Relaxed structures from a DFT study of an O vacancy near the interface of HfO2/SiO2 on Si(001) (model 2)

They can include metastable forms and reference structures, such as a clean host or a free molecule. Learned potentials proposed many of the starting structures, and made any amorphous part.

A periodic cell (H8Hf66O259Si244), relaxed in HSE06:
577
Lattice="10.8885 10.8885 0 -10.8885 10.8885 0 -0.2638 -0.329 39.0348" pbc="T T T"
O -2.933 7.979 0.211
O 7.956 7.981 0.211
O 2.736 8.069 0.283
O 2.732 18.956 0.282
O -8.213 13.461 0.372
O 2.676 13.463 0.373
Si 1.652 6.893 0.619
Si -1.865 9.169 0.57
Si 9.021 9.173 0.569
Si 1.646 17.781 0.616
Si -1.912 3.436 0.745
Si -4.05 6.878 0.678
Si 6.84 6.879 0.681
Si -9.305 12.309 0.738
Si 1.585 12.311 0.741
Si -3.527 12.508 0.652
Si 7.362 12.514 0.656
Si -1.914 14.322 0.742
Si -7.048 9.184 0.75
Si 3.844 9.186 0.753
Si -7.135 14.597 0.817
Si 3.752 14.6 0.818
Si -0.114 8.02 1.754
Si -0.116 18.91 1.753
Si -2.863 5.238 1.919
Si -5.418 13.401 1.868
Si 5.47 13.404 1.87
Si -2.862 16.125 1.919
Si -0.111 2.525 1.967
Si -8.218 10.723 2.048
Si 2.672 10.724 2.05
Si -0.113 13.414 1.968
Si 2.621 5.307 2.082
Si -5.523 8.026 2.086
Si 5.367 8.027 2.089
Si -2.796 10.751 2.051
Si 8.091 10.754 2.053
Si 2.617 16.197 2.081
Si -1.426 6.631 3.206
Si -1.426 17.519 3.206
Si 1.208 3.936 3.349
Si 1.216 9.338 3.268
Si -6.793 12.083 3.315
Si 4.096 12.084 3.316
Si -4.194 14.803 3.327
Si 1.207 14.825 3.349
Si 6.695 14.804 3.328
Si 1.215 20.227 3.268
Si 4.024 6.625 3.412
Si -4.192 9.426 3.401
Si 6.697 9.427 3.404
Si -1.368 12.03 3.393
Si 9.521 12.031 3.393
Si 4.022 17.514 3.41
Si -2.775 7.995 4.631
Si -8.222 13.455 4.636
Si 2.666 13.456 4.636
Si -2.775 18.883 4.632
Si -0.128 5.306 4.683
Si 2.601 8.007 4.665
Si -0.047 10.671 4.734
Si -2.791 13.437 4.662
Si 8.098 13.438 4.662
Si -5.523 16.134 4.733
Si 5.364 16.135 4.733
Si -0.129 16.195 4.683
Si 2.601 18.896 4.664
Si -0.048 21.56 4.733
Si -5.541 10.746 4.766
Si 5.347 10.747 4.767
Si -1.462 3.922 6.038
Si -4.141 6.638 6.019
Si 1.263 6.642 6.032
Si -9.56 12.074 6.018
Si 1.328 12.074 6.018
Si -1.462 14.81 6.038
Si -4.141 17.526 6.019
Si 1.263 17.531 6.032
Si -1.442 9.331 6.056
Si -6.929 9.357 6.051
Si 3.959 9.357 6.051
Si -4.147 12.105 6.061
Si 6.742 12.106 6.061
Si -6.901 14.794 6.067
Si 3.987 14.794 6.067
Si -1.441 20.219 6.057
Si -0.06 2.549 7.359
Si -2.811 5.282 7.402
Si 2.624 5.287 7.399
Si -5.536 7.984 7.373
Si -0.08 7.981 7.416
Si 5.353 7.984 7.373
Si -8.254 10.723 7.423
Si -2.806 10.716 7.399
Si 2.634 10.723 7.423
Si 8.083 10.716 7.399
Si -0.06 13.437 7.359
Si -5.509 13.453 7.42
Si 5.379 13.454 7.421
Si -2.811 16.17 7.403
Si 2.624 16.176 7.399
Si -0.08 18.87 7.416
Si 1.273 3.914 8.742
Si -4.174 9.337 8.736
Si 6.714 9.337 8.736
Si -6.869 12.075 8.748
Si -1.429 12.089 8.731
Si 4.02 12.075 8.748
Si 9.459 12.089 8.731
Si 1.273 14.802 8.743
Si -1.448 6.625 8.761
Si 3.993 6.641 8.763
Si 1.269 9.352 8.773
Si -4.157 14.826 8.784
Si 6.732 14.826 8.784
Si -1.448 17.514 8.761
Si 3.993 17.53 8.764
Si 1.269 20.241 8.773
Si -0.103 5.256 10.108
Si -2.814 7.984 10.111
Si 2.64 8.008 10.145
Si -5.524 10.698 10.09
Si -0.13 10.691 10.103
Si 5.365 10.698 10.09
Si -8.225 13.452 10.079
Si -2.747 13.475 10.117
Si 2.663 13.452 10.079
Si 8.141 13.475 10.117
Si -0.103 16.144 10.109
Si -5.535 16.177 10.134
Si 5.353 16.177 10.134
Si -2.814 18.872 10.111
Si 2.64 18.896 10.145
Si -0.13 21.58 10.103
Si -9.623 12.076 11.357
Si -4.124 12.063 11.378
Si 1.266 12.076 11.358
Si 6.765 12.063 11.378
Si -4.16 6.64 11.493
Si 1.231 6.624 11.452
Si -1.491 9.341 11.503
Si -6.867 9.375 11.501
Si 4.021 9.375 11.501
Si -6.873 14.788 11.479
Si 4.015 14.788 11.479
Si -4.16 17.528 11.493
Si 1.231 17.512 11.452
Si -1.491 20.229 11.503
Si -1.413 3.941 11.556
Si -1.413 14.83 11.556
Si 0.024 2.515 12.806
Si 2.603 5.272 12.783
Si -2.856 10.746 12.834
Si 8.032 10.746 12.834
Si -8.303 10.775 12.753
Si 2.585 10.774 12.753
Si -5.44 13.385 12.753
Si 0.024 13.404 12.806
Si 5.448 13.385 12.754
Si 2.604 16.161 12.783
Si -2.839 5.297 12.918
Si -0.147 7.945 12.851
Si -5.468 8.034 12.866
Si 5.42 8.033 12.866
Si -2.839 16.186 12.918
Si -0.147 18.833 12.851
Si -1.397 1.183 14.108
Si 4.002 6.624 14.088
Si 1.261 9.361 14.081
Si -6.917 12.139 14.075
Si -1.396 12.071 14.107
Si 3.972 12.138 14.075
Si 4.003 17.513 14.088
Si 1.261 20.25 14.081
Si 1.38 3.844 14.221
Si -4.155 14.702 14.227
Si 1.38 14.734 14.223
Si 6.733 14.701 14.228
Si -1.542 6.691 14.347
Si -4.225 9.481 14.309
Si 6.664 9.48 14.309
Si -1.542 17.58 14.347
Si -5.927 15.781 15.303
Si 4.962 15.782 15.303
Si -0.345 4.93 15.367
Si -8.083 8.172 15.36
Si 2.805 8.171 15.361
Si -0.237 10.537 15.426
Si -7.494 13.999 15.412
Si 3.395 13.999 15.412
Si -0.345 15.819 15.368
Si -0.237 21.426 15.426
Si -2.505 2.663 15.537
Si -6.013 10.541 15.528
Si 4.875 10.54 15.528
Si -2.505 13.551 15.536
Si -2.606 8.463 15.684
Si 8.283 8.463 15.685
O -1.46 3.862 15.893
O -7.017 9.297 15.886
O 3.871 9.297 15.886
O -1.46 14.75 15.893
O -1.355 9.468 15.996
O -1.355 20.356 15.996
O 2.081 7.477 16.64
H -10.475 11.171 16.606
H 0.413 11.171 16.606
O 2.08 18.366 16.639
H 5.268 5.244 16.718
O 0.444 5.35 16.705
H 5.268 16.132 16.718
O 0.44 16.241 16.708
O -2.833 12.787 16.937
O 8.055 12.788 16.938
O -5.833 11.287 16.975
O 5.056 11.287 16.974
O -7.094 13.593 16.981
O 3.795 13.593 16.981
O -3.32 8.324 17.17
O 7.57 8.324 17.172
Si 1.186 6.482 17.521
Si 1.185 17.373 17.521
Si -6.24 12.568 17.895
Si 4.648 12.566 17.895
O 0.017 7.354 18.209
O 0.019 18.247 18.211
Si -3.278 12.346 18.433
Si 7.609 12.346 18.434
O 2.13 5.635 18.534
O -3.311 10.709 18.497
O 7.577 10.709 18.498
O 2.131 16.526 18.533
Si -3.312 9.099 18.602
Si 7.576 9.098 18.603
O -4.803 12.948 18.586
O 6.084 12.947 18.587
O -6.986 7.42 19.075
O 3.903 7.416 19.075
O -7.295 12.373 19.139
O 3.591 12.369 19.136
O -2.006 8.594 19.427
O 4.135 9.948 19.391
O -6.749 9.953 19.393
O -2.007 19.482 19.43
O -2.244 2.025 19.548
O -4.571 8.544 19.492
O 6.316 8.544 19.493
O -2.242 12.914 19.546
Si -0.55 7.896 19.605
Si -0.548 18.788 19.607
Si 3.07 6.18 19.712
Si 3.07 17.072 19.711
Si -6.143 8.543 19.87
Si 4.744 8.54 19.869
Si -7.261 11.213 20.232
Si 3.626 11.21 20.23
O 4.168 5.156 20.262
O 0.562 8.776 20.304
O 4.166 16.048 20.264
O 0.563 19.668 20.308
O -0.424 3.794 20.578
O -0.932 6.595 20.56
O -0.423 14.684 20.575
O -0.929 17.486 20.562
Si -1.245 2.391 20.808
O -4.119 5.797 20.775
Si -1.243 13.28 20.806
O -4.116 16.681 20.774
O 2.018 6.57 20.911
O 2.018 17.462 20.91
O -0.161 1.146 20.998
O -8.67 10.775 20.951
O 2.218 10.773 20.953
O -0.16 12.036 20.997
Si -5.478 15.994 21.293
Si 5.408 15.998 21.296
O -6.648 8.373 21.419
O 4.238 8.37 21.419
O -6.308 11.558 21.474
O 4.584 11.558 21.467
Hf -2.636 6.709 21.69
Hf 1.95 8.508 21.726
O -5.32 14.447 21.684
O 5.568 14.451 21.685
Hf -2.635 17.598 21.689
Hf 1.955 19.399 21.725
Hf 0.237 5.24 21.827
O -3.906 10.472 21.754
O 6.987 10.473 21.759
Hf 0.238 16.128 21.825
Si -9.878 11.434 21.924
Si 1.009 11.433 21.925
O -2.112 2.437 22.185
O -2.112 13.326 22.183
O -1.799 8.651 22.264
O -1.798 19.544 22.271
Si -5.214 11.1 22.528
Si 5.672 11.098 22.526
O -4.078 7.947 22.641
O 6.809 7.945 22.634
Si -3.209 9.348 22.701
Si 7.676 9.344 22.705
O -10.21 10.021 22.702
O 0.674 10.019 22.7
O -1.699 5.446 22.794
O 5.073 5.747 22.804
O -5.816 5.751 22.807
O -1.697 16.335 22.793
O -9.236 12.477 22.929
O 1.652 12.475 22.931
O 0.568 7.359 22.98
O 0.573 18.251 22.981
O -0.011 3.725 23.082
O 2.025 5.024 23.136
O -0.01 14.612 23.078
O 2.026 15.913 23.133
O -7.971 8.184 23.526
O 2.912 8.182 23.524
O -4.838 12.37 23.474
O 6.045 12.368 23.473
Hf -5.97 7.724 23.638
Hf 4.913 7.723 23.629
Hf -5.488 14.424 23.621
Hf 5.402 14.423 23.622
O -5.527 9.967 23.674
O 5.351 9.964 23.667
Hf -1.777 3.324 23.926
Hf -1.776 14.211 23.924
Hf -0.511 8.855 24.042
Hf -0.501 19.743 24.042
Hf 1.612 3.193 24.132
O -2.815 10.018 24.118
O 8.052 10.004 24.133
Hf 1.611 14.082 24.13
O -3.692 3.98 24.277
O -7.211 13.704 24.326
O 3.677 13.708 24.324
O -3.691 14.868 24.275
Hf 1.957 6.561 24.476
Hf 1.961 17.451 24.476
O -1.932 7.717 24.988
O -1.925 18.602 24.975
O -0.133 2.413 25.216
O 3.816 6.554 25.184
Hf -4.209 11.283 25.243
Hf 6.673 11.286 25.244
O -0.131 13.301 25.213
O 3.816 17.447 25.191
O -4.745 7.52 25.293
O 6.143 7.518 25.278
O -2.621 12.746 25.272
O 8.265 12.746 25.271
O 0.652 5.229 25.375
O 0.052 10.243 25.435
O 0.653 16.116 25.367
O 0.052 21.135 25.44
O 0.654 7.824 25.615
O 0.661 18.716 25.617
O -1.796 4.485 25.91
O -5.668 15.265 25.86
O 5.22 15.271 25.86
O -1.793 15.371 25.911
O 2.043 3.334 26.15
Hf -0.914 6.339 26.139
O -5.062 12.855 26.146
O 5.824 12.862 26.14
O 2.041 14.223 26.149
Hf -0.912 17.226 26.131
Hf -1.086 0.836 26.304
Hf -1.079 11.722 26.3
Hf -3.717 3.606 26.401
Hf -3.368 8.563 26.436
Hf 7.523 8.564 26.413
Hf -6.965 13.641 26.427
Hf 3.924 13.648 26.424
Hf -3.715 14.492 26.397
O -5.18 10.045 26.456
O 5.701 10.049 26.451
O -2.675 10.493 26.561
O 8.207 10.496 26.565
Hf -5.717 6.301 26.772
Hf 5.173 6.299 26.762
Hf 0.222 3.704 27.031
Hf 0.224 14.595 27.031
O -7.797 8.813 27.244
O 3.09 8.808 27.224
Hf -9.695 9.429 27.176
Hf 1.188 9.408 27.172
O -7.544 11.874 27.28
O 3.351 11.882 27.283
O -4.049 5.231 27.538
O -1.904 7.566 27.491
O -4.046 16.119 27.533
O -1.91 18.453 27.475
O -1.155 2.325 27.694
O -1.144 13.209 27.69
O -4.594 7.774 27.838
O 6.297 7.775 27.818
O 0.061 0.061 27.899
O -0.204 5.528 27.879
O 0.078 10.946 27.89
O -0.191 16.429 27.871
Hf -6.396 10.139 28.144
Hf 4.481 10.136 28.137
O 3.835 6.214 28.257
O -3.642 13.69 28.304
O 7.228 13.686 28.307
O -7.017 14.399 28.332
O 3.874 14.417 28.325
O 3.832 17.115 28.267
O 1.114 2.721 28.539
O 0.748 7.975 28.472
O 1.118 13.615 28.543
O 0.748 18.894 28.483
O -4.417 10.127 29.083
O 6.464 10.129 29.08
O -8.571 10.049 29.224
O 2.313 9.999 29.221
Hf -7.99 12.791 29.191
Hf 2.91 12.812 29.19
Hf -0.962 7.096 29.314
Hf -8.168 7.745 29.295
Hf 2.72 7.732 29.29
Hf -0.962 18.006 29.301
O -6.271 11.74 29.44
Hf -0.373 1.383 29.466
Hf -3.728 4.487 29.529
O 4.601 11.725 29.45
Hf -0.361 12.264 29.458
Hf -3.71 15.383 29.522
O -6.418 8.626 29.645
O 4.471 8.616 29.631
Hf -4.271 12.166 29.577
Hf 6.602 12.16 29.583
O -2.263 11.656 29.654
O 8.613 11.666 29.676
O -2.031 5.444 29.77
Hf 6.422 8.14 29.846
O -2.009 16.332 29.763
Hf -4.47 8.14 29.869
Hf 4.15 4.798 30.015
O -4.952 6.039 29.995
O 5.949 6.042 29.989
Hf 4.132 15.7 30.018
O -2.329 8.418 30.092
O -2.333 19.324 30.07
O -5.227 14.096 30.262
O 5.636 14.092 30.265
O 1.529 12.134 30.499
O -9.387 12.16 30.505
O 2.719 16.957 30.541
O 2.763 6.074 30.55
O 2.896 3.306 30.825
O -0.381 10.494 30.816
O 10.495 10.498 30.825
O 2.894 14.19 30.814
O -0.143 6.37 31.018
O -0.381 13.729 31.047
O -0.162 17.322 31.012
O -0.379 2.865 31.059
O 1.76 8.208 31.104
O 1.803 19.132 31.114
Hf -9.263 10.215 31.211
Hf 1.633 10.183 31.2
Hf -2.361 10.317 31.257
Hf 8.513 10.308 31.264
O -3.054 3.768 31.364
O -3.027 14.68 31.361
O -3.873 11.997 31.513
O 6.979 11.977 31.523
Hf -1.2 4.692 31.59
Hf -1.182 15.597 31.582
O 6.779 9.13 31.685
O -4.106 9.183 31.679
Hf 1.39 2.766 32.031
Hf 1.391 13.616 32.032
O 3.368 10.348 32.099
O -7.518 10.399 32.087
O -5.901 15.65 32.137
O 4.95 15.657 32.141
Hf 1.548 6.478 32.253
Hf -4.734 13.772 32.32
Hf 6.118 13.76 32.316
Hf 1.544 17.426 32.27
O 0.802 15.471 32.492
O -5.535 7.45 32.642
O 5.282 7.454 32.701
O 4.632 12.524 32.848
O 1.148 11.645 32.926
O -9.754 11.666 32.921
O -6.203 12.53 32.861
Si 6.161 8.741 33.149
Si -4.71 8.758 33.136
Si -6.152 6.023 33.178
Si 4.723 5.99 33.195
O -2.029 10.345 33.229
O 8.839 10.328 33.235
O -1.85 5.355 33.312
Si 4.186 11.045 33.287
Si -6.691 11.063 33.287
O -1.877 16.243 33.296
O 3.142 6.11 33.388
O 3.17 17.126 33.381
O 0.567 7.488 33.624
O 0.569 18.483 33.619
O 5.342 9.999 33.746
O -5.566 9.982 33.751
O -3.492 8.444 34.166
O 7.378 8.431 34.183
O -4.322 14.201 34.192
O 6.53 14.207 34.183
O 1.581 2.661 34.377
Si -9.209 11.849 34.431
Si 1.684 11.827 34.444
O 1.599 13.519 34.404
O 5.605 5.743 34.513
O -5.281 5.766 34.501
Si -2.332 9.532 34.596
Si 8.532 9.527 34.609
O -7.716 11.292 34.566
O 3.171 11.254 34.577
Si -1.651 5.136 34.886
Si -1.645 16.024 34.865
O -0.691 14.701 35.027
O -0.706 3.811 35.061
Si 0.025 7.61 35.12
Si 0.023 18.528 35.117
Si -4.51 4.536 35.208
O -0.964 8.893 35.2
Si -4.49 15.415 35.219
O -0.992 19.787 35.236
O -0.866 17.248 35.54
Si 0.802 3.579 35.553
O -0.888 6.36 35.583
O -10.115 11.307 35.638
O 0.768 11.296 35.649
Si 0.807 14.459 35.55
O -3.029 4.956 35.694
O -3.011 15.851 35.699
O 1.626 4.913 35.793
O -2.964 10.388 35.836
O 7.901 10.396 35.84
O 1.629 15.798 35.789
O 1.319 7.54 36.133
O 1.315 18.433 36.132
O -5.396 15.133 36.525
O 5.468 15.145 36.51
Si 1.932 6.175 36.775
Si 1.923 17.064 36.771
O 0.759 2.66 36.879
O 0.741 13.553 36.884
Si 0.25 1.125 37.008
O 3.55 6.176 36.956
Si 0.246 12.013 37.015
O 3.539 17.073 36.962
O -1.348 1.069 37.109
O -1.351 11.958 37.12
Si -2.527 10.858 37.313
Si 8.358 10.865 37.312
Si 4.691 5.181 37.564
Si 4.682 16.077 37.562
O -3.754 11.558 38.134
O 7.136 11.57 38.136
O 1.153 5.888 38.182
O -1.894 9.635 38.192
O 8.99 9.642 38.193
O 1.142 16.777 38.178
O -10.014 11.341 38.329
O 0.875 11.342 38.334
H -1.802 3.492 38.394
O -5.123 6.059 38.389
O 5.766 6.059 38.394
H -1.802 14.382 38.393
O 3.951 4.117 38.499
O 3.95 15.009 38.501
H -6.687 9.447 38.575
H 4.206 9.45 38.578
